| Crystal | Symmetry | Method | Magnetization M [Bohr magnetons per atom] |
|---|---|---|---|
| LuBiSc2B4O12 | No. 1 | DFT (r2SCAN) | 0.00 |